* amorphous Ga-Zn oxide (Ga:Zn = 5:1), H atom (neighbours Ga at 1.55 Å (which has 3 O); nearest O at 2.48 and 2.59 Å) at an O vacancy holding one H (charge +1; as H on metal; the missing O was bonded to 3 Ga; nearest metals Ga at 1.6 Å, Ga at 2.0 Å, Ga at 3.0 Å, Ga at 3.1 Å and Zn at 3.3 Å): LAK on r2SCAN geometries (remark: such values missed their lab check, which had only other elements; a learned potential made the glass; includes a lasting rearrangement of the glass) quadrupole coupling C_Q of ²H 0.078 MHz, field-gradient asymmetry η 0.17
* ordered Mg<sub>0.25</sub>Zn<sub>0.75</sub>Se (P-43m, cubic), W<sub>Mg</sub> defect, ordered alloy: HSE06 (remark: spin-orbit coupling matters here, and is left out; less sure for a partly filled d or f shell; the host's gap may be too narrow) transition level above valence band (+2/+1) 1.40 eV, transition level below conduction band (+2/+1) 1.24 eV, transition level above valence band (+1/0) 2.05 eV, transition level below conduction band (+1/0) 0.59 eV
* Nb<sub>4</sub>N<sub>3</sub> (I4/mmm, tetragonal), Zn<sub>N</sub> defect, most favorable crystallographically distinct site: optB86b-vdW on r2SCAN geometries (remark: not checked against measurements) solution energy (against bulk Zn and N2) 6.41 eV
* a free-standing (0001) film of 7 cation layers cut from α (corundum, R-3c) Al2O3, indexed on a 4.8 × 4.8 × 13.0 Å cell, 2×2 cell, bare, doped with 1 Ga for Al per 78 Å² cell, dopants in the middle layers: PBEsol on r2SCAN+rVV10 geometries (remark: not checked against measurements) solution energy (taking up β-Ga2O3 and giving off corundum) 0.178 eV per Ga, magnitude of the change on doping in the vacuum-level step 0.08 eV
* HfO2/SiO2 on Si0.5Ge0.5(001) strained to Si, Si dangling bond (backed by one Ge, one O and one Si) with added F (charge 0; 0.2 Å into the amorphous SiO2 from the Si0.5Ge0.5/SiO2 interface at the channel's lower face; nearest its centre are F at 0.8 Å, Si at 0.8 Å and O at 2.0 Å) in a stack: PBEsol on HSE06 geometries (remark: atoms' shifts narrowly missed their lab check; one small model of the interface; the alloy is an ordered stand-in) initial-state O 1s binding-energy shift caused by the defect (one atom 4.3 Å from the defect's centre) 0.01 eV, initial-state Ge 2p binding-energy shift caused by the defect (one atom 4.5 Å from the defect's centre) 0.02 eV, initial-state O 1s binding-energy shift caused by the defect (one atom 4.6 Å from the defect's centre) -0.06 eV
* clean TiN(100) slab, C atom (bonded to 2 F, and to N and Ti of the surface) of intact adsorbed CF2, θ = 0.86 nm⁻²: PBEsol ΔSCF on r2SCAN+rVV10 geometries (remark: not checked against measurements) core-level C 1s binding-energy shift (relative to C bonded to 2 F in gaseous CF2, after adding the adsorbate-free surface's work function) -7.18 eV
* ferroelectric o-phase (Pca21) Hf<sub>0.5</sub>Zr<sub>0.5</sub>O<sub>2</sub> (001) layer between two grounded O-terminated RuO<sub>2</sub> (100) contacts, 8 cation planes thick, ordered alloy, rutile RuO2 strained to fit the film, abrupt single-domain model, polarization counted from cubic fluorite, with 1/2 N added for each outermost cation at its top interface, polarized toward the top interface: TASK on r2SCAN+rVV10 geometries (remark: not checked against measurements; sensitive to spin; sensitive to spin in the reference capacitor; the reference film became distorted at an interface) shift of the top interface's electron barrier from the stoichiometric interface's 1.33 eV
* polar orthorhombic (Pca21) Hf0.5Zr0.5O2 with Sr on 3.12% of the cation sites and Ta on 6.25% of the cation sites, stress-free, one quasi-random Zr15Hf14Ta2SrO64 cell: LDA (remark: not checked against measurements) mean optical permittivity 5.36
* reaction of the F⁻ anion with the silicon nitride model compound SiF<sub>3</sub>-N(SiH<sub>3</sub>)<sub>2</sub> to break the Si–N bond under aqueous conditions, 6 additional explicit water molecules, 1 M etchant, associative mechanism: PBE0-D3(BJ)/SMD//B3LYP-D4 (remark: this method missed its lab check) Gibbs energy of the fourth transition state relative to the separated reactants (Si-N breaks, 25 °C) -23.5 kJ/mol, Gibbs energy of the product complex relative to the separated reactants (25 °C) -54.6 kJ/mol
* amorphous multicomponent oxide with In, Ga and Zn cations in a mole ratio of 3:1:1, Zn atom (bonded to 3 O at 1.89 to 1.96 Å), undefected host, quenched structure no. 8: r2SCAN (remark: such values missed their lab check; a learned potential made the glass) quadrupole coupling C_Q of ⁶⁷Zn 48.8 MHz, field-gradient asymmetry η 0.31
* amorphous multicomponent oxide with In, Ga and Zn cations in a mole ratio of 10:1:1, O atom (bonded to 3 In and 1 Zn; 2.74 Å from the defect) at an O vacancy holding two H (charge 0; as two H on metals; the missing O was bonded to 3 In and 1 Ga; nearest metals Ga at 1.8 Å, In at 2.3 Å, In at 2.4 Å, In at 2.5 Å and In at 3.6 Å): LAK on r2SCAN geometries (remark: such values missed their lab check; a learned potential made the glass; includes a lasting rearrangement of the glass; the sign means little, as η is near 1) quadrupole coupling C_Q of ¹⁷O -1.14 MHz
* NiSi<sub>2</sub> (nickel disilicide) (Fm-3m, cubic), Hf<sub>Ni</sub> defect: optB86b-vdW on r2SCAN geometries (remark: not checked against measurements) solution energy (against bulk Hf and bulk Ni) 3.02 eV